First-principles data

r2SCAN+rVV10 run on copper cadmium aluminum telluride (CuCdAlTe3) [C2221, No. 20] finished: bulk modulus B0 = 52 GPa
r²SCAN run on Zr-Ni-Ir compound ZrNiIr [P63/mmc, No. 194] finished: bulk modulus B0 = 221 GPa
r²SCAN run on cobalt tin boride (Co6Sn2B) [Fm-3m, No. 225] finished: bulk modulus B0 = 167 GPa
r2SCAN+rVV10 run on IrSbTe [P213] finished: bulk modulus B0 = 139 GPa
r²SCAN run on Y-Ni-Zn compound Y4Ni3Zn [Pmm2, No. 25] finished: bulk modulus B0 = 75 GPa
r²SCAN run on gallium aluminum nitride (Ga3AlN4) [Pmn21, No. 31] finished: bulk modulus B0 = 201 GPa
r²SCAN run on CrTe5 [P2/m] finished: bulk modulus B0 = 30 GPa
r²SCAN run on pyrochlore Sm2Hf2O7 finished: bulk modulus B0 = 184 GPa
r²SCAN run on Hf-Ti-Mn compound HfTi6Mn2 [C2/m, No. 12] finished: bulk modulus B0 = 135 GPa
r2SCAN+D4 run on yttrium carbide (Y3C2) [P-3m1, No. 164] finished: bulk modulus B0 = 58 GPa
r2SCAN+U run on Sr4Mg3CdCo4(PO4)8 [P1, No. 1] finished: bulk modulus B0 = 93 GPa
r²SCAN run on Rb-Na-Ag compound RbNa3Ag8 [P3m1, No. 156] finished: bulk modulus B0 = 46 GPa